First-principles data

Si: the Si(001) surface with 1 B and 3 Ge added, and 1 Si removed, structure f226e4
functional: PBEsol
E − E_start: 0.95 eV